At the r2SCAN+U shifted to the HSE06 gap level, orthorhombic Na2Ce2Cl7 [Imm2] shows an onset of direct absorption at 10 per μm of 1.52 eV.